DFT results

The model's 8 Si atoms bonded to three Si and one O in the Si in a stack of SiO2-covered Si(001) (model #2) was studied in PBEsol on HSE06 geometries (remark: atoms' shifts narrowly missed their lab check; one small model of the interface; the frozen core made Si's shifts 12% too large in test molecules), where its average Si 2p binding-energy shift in the initial-state approximation, referenced to the mean of the interior Si atoms equals 0.66 eV, its minimum Si 2p binding-energy shift in the initial-state approximation, referenced to the mean line inside the silicon equals 0.18 eV and its initial-state Si 2p binding energy shift (maximum value, zero at the mean line inside the Si) equals 0.93 eV.
Within PBEsol on HSE06 geometries, the model's 2 Si atoms bonded to three Si and one H in the Si in a stack of Si2N2O on Si(001) (remark: atoms' shifts narrowly missed their lab check; one small model of the interface; the frozen core made Si's shifts 12% too large in test molecules) is found to have an average Si 2p binding-energy shift in the initial-state approximation, referenced to the mean of the interior Si atoms of -0.02 eV, a minimum Si 2p binding-energy shift in the initial-state approximation, referenced to the mean line inside the silicon of -0.04 eV and an initial-state Si 2p binding energy shift (maximum value, zero at the mean line inside the Si) of 0.00 eV.
Within PBEsol on HSE06 geometries, the model's 21 Si atoms bonded to two Ge and two Si in the Si0.75Ge0.25 in a stack of SiO2 on Si0.75Ge0.25(110) strained to Si (remark: atoms' shifts narrowly missed their lab check; one small model of the interface; the frozen core made Si's shifts 12% too large in test molecules) is found to have a mean initial-state ΔBE(Si 2p) relative to the Si0.75Ge0.25 interior average of 0.00 eV, a lowest initial-state shift ΔEB of the Si 2p level relative to its mean in the interior of the Si0.75Ge0.25 of -0.24 eV and a top of the range of initial-state Si 2p core-level shifts referenced to the average line inside the Si0.75Ge0.25 of 0.10 eV.
Within PBEsol on HSE06 geometries, the model's 2 Si atoms bonded to two Si, one H and one O in the Si in a stack of HfO2/SiO2 gate stack on Si(001) (remark: atoms' shifts narrowly missed their lab check; one small model of the interface; the frozen core made Si's shifts 12% too large in test molecules) is found to have an average Si 2p binding-energy shift in the initial-state approximation, referenced to the mean of the interior Si atoms of 0.29 eV, a minimum Si 2p binding-energy shift in the initial-state approximation, referenced to the mean line inside the silicon of 0.25 eV and an initial-state Si 2p binding energy shift (maximum value, zero at the mean line inside the Si) of 0.34 eV.
Within PBEsol on HSE06 geometries, the model's 3 Si atoms bonded to two Ge and two O in the Si0.5Ge0.5 in a stack of HfO2/SiO2 on Si0.5Ge0.5(001) pseudomorphically strained to Si (remark: atoms' shifts narrowly missed their lab check; one small model of the interface; the alloy is an ordered stand-in; the frozen core made Si's shifts 12% too large in test molecules) is found to have a mean initial-state ΔBE(Si 2p) relative to the Si0.5Ge0.5 interior average of 0.84 eV, a lowest initial-state shift ΔEB of the Si 2p level relative to its mean in the interior of the Si0.5Ge0.5 of 0.79 eV and a top of the range of initial-state Si 2p core-level shifts referenced to the average line inside the Si0.5Ge0.5 of 0.88 eV.
Within PBEsol on HSE06 geometries, the model's 9 Si atoms bonded to three O and one C in the amorphous SiO2 in a stack of SiO2 on 4H-SiC(11-20) (remark: atoms' shifts narrowly missed their lab check; one small model of the interface; the frozen core made Si's shifts 12% too large in test molecules; includes this model's interface dipole) is found to have a mean initial-state Si 2p binding-energy shift (relative to the mean line inside the 4H-SiC) of 0.76 eV, a lowest initial-state Si 2p binding-energy shift (relative to the mean line inside the 4H-SiC) of 0.60 eV and a highest initial-state Si 2p binding-energy shift (relative to the mean line inside the 4H-SiC) of 0.99 eV.